HfZrO4 [Pc], Ga on Hf's site next to Ta on Hf's site, an ordered alloy
functional: HSE06
pairing energy for Ga_Hf× + Ta_Hf• ⇌ (Ga_Hf-Ta_Hf)• (> 0 is attractive): 0.21 eV
pairing energy for Ga_Hf′ + Ta_Hf• ⇌ (Ga_Hf-Ta_Hf)× (> 0 is attractive): 0.35 eV
pairing energy for Ga_Hf′ + Ta_Hf× ⇌ (Ga_Hf-Ta_Hf)′ (> 0 is attractive): 0.07 eV
pairing energy for Ga_Hf′ + Ta_Hf′ ⇌ (Ga_Hf-Ta_Hf)′′ (> 0 is attractive): 0.03 eV

monoclinic ZrO₂ [P2₁/c, no. 14], gallium–nitrogen complex (GaZr–NO)
functional: HSE06
remark: Ga_Zr–N_O(+6) may not be converged; the host may rearrange around Ga_Zr(+1)
pairing energy for Ga_Zr• + N_O••••• ⇌ (Ga_Zr-N_O)•••••• (> 0 is attractive): 2.21 eV

baddeleyite-type HfO₂, lutetium–tin complex (LuHf–SnHf)
functional: r2SCAN
pairing energy for Lu_Hf′ + Sn_Hf× ⇌ (Lu_Hf-Sn_Hf)′ (> 0 is attractive): 0.05 eV
pairing energy for Lu_Hf′ + Sn_Hf′′ ⇌ (Lu_Hf-Sn_Hf)′′′ (> 0 is attractive): -0.34 eV

hexagonal La2O3 [P-3m1], Ge on La's site next to interstitial O
functional: PBE0
remark: the host may rearrange around Ge_La–O_i(-3)
pairing energy for Ge_La′ + Oᵢ′′ ⇌ (Ge_La-Oᵢ)′′′ (> 0 is attractive): 0.58 eV

wurtzite GaN [P6₃mc, no. 186], aluminum–fluorine complex (AlGa–FN)
functional: HSE06
pairing energy for Al_Ga× + F_N•• ⇌ (Al_Ga-F_N)•• (> 0 is attractive): 0.02 eV
pairing energy for Al_Ga× + F_N× ⇌ (Al_Ga-F_N)× (> 0 is attractive): 0.26 eV

argutite (GeO₂), gallium–nitrogen complex (GaGe–NO)
functional: r2SCAN
pairing energy for Ga_Ge′ + N_O× ⇌ (Ga_Ge-N_O)′ (> 0 is attractive): -0.18 eV
pairing energy for Ga_Ge′ + N_O′ ⇌ (Ga_Ge-N_O)′′ (> 0 is attractive): -0.83 eV

β-Ga2O3 [C2/m], Be on Ga's site next to C on O's site
functional: PBE0
remark: Be_Ga–C_O(+5) has rearranged away from the named sites; Be_Ga–C_O(+5) may not be converged
pairing energy for Be_Ga• + C_O•••• ⇌ (Be_Ga-C_O)••••• (> 0 is attractive): 4.95 eV

c-Si, vacancy–hydrogen complex (V_Si–Hᵢ)
functional: HSE06
pairing energy for E_F at the VBM (> 0 is attractive): 1.57 eV
pairing energy for E_F at midgap (> 0 is attractive): 2.20 eV
pairing energy for neutral pair from neutral constituents (> 0 is attractive): 2.58 eV

α-Al2O3 [R-3c], C on O's site next to C on O's site
functional: PBE0
remark: C_O–C_O(+6) may not be converged; a level of C_O–C_O may be missing
pairing energy for C_O••• + C_O••• ⇌ (C_O-C_O)•••••• (> 0 is attractive): 0.21 eV

zincblende InP [F4̄3m, no. 216], cadmium–oxygen complex (CdIn–OP)
functional: HSE06
pairing energy for Cd_In′ + O_P• ⇌ (Cd_In-O_P)× (> 0 is attractive): 0.80 eV

zircon-type ZrSiO₄, nitrogen–nitrogen complex (NO–NO)
functional: HSE06
pairing energy for N_O× + N_O• ⇌ (N_O-N_O)• (> 0 is attractive): 2.50 eV
pairing energy for N_O× + N_O× ⇌ (N_O-N_O)× (> 0 is attractive): 1.42 eV
pairing energy for N_O′ + N_O′ ⇌ (N_O-N_O)′′ (> 0 is attractive): -0.34 eV

wurtzite AlN [P6₃mc, no. 186], carbon–carbon complex (CN–CN)
functional: HSE06
pairing energy for E_F at midgap (> 0 is attractive): -0.57 eV
pairing energy for E_F at the CBM (> 0 is attractive): -0.57 eV
pairing energy for neutral pair from neutral constituents (> 0 is attractive): 0.60 eV